Within PBEsol, chalcopyrite lithium indium telluride is found to have a computed Eg of 1.46 eV. Experimentally, LiInTe2 (I-42d) has a band gap of 1.5 eV (tetragonal, direct).

SnSiO4 (P21) (+1.5% uniaxial strain along [010]) was studied in PBE, where its longest O bond length in the first coordination shell equals 1.997 Å.